[r2SCAN] Fe3In2S2 (R-3m): elastic shear modulus = 42.0 GPa, E-modulus = 102 GPa, negative ratio of transverse to axial strain = 0.21, calculated density = 6.40 g/cc, incompressibility K = 56.4 GPa, universal anisotropy index A^U = 0.32
[r2SCAN] Ca2Rh (C2/m): elastic shear modulus = 16.6 GPa, E-modulus = 43.2 GPa, negative ratio of transverse to axial strain = 0.31, calculated density = 3.79 g/cc, incompressibility K = 35.2 GPa, universal anisotropy index A^U = 1.2
[r2SCAN+rVV10] Sn5BaTe6 (C2/m): elastic shear modulus = 19.8 GPa, E-modulus = 51.2 GPa, negative ratio of transverse to axial strain = 0.29, calculated density = 6.13 g/cc, incompressibility K = 40.9 GPa, universal anisotropy index A^U = 7.1
[r2SCAN+U] Co3BO7P (Cm): elastic shear modulus = 46.0 GPa, E-modulus = 121 GPa, negative ratio of transverse to axial strain = 0.31, calculated density = 4.14 g/cc, incompressibility K = 108 GPa, universal anisotropy index A^U = 0.34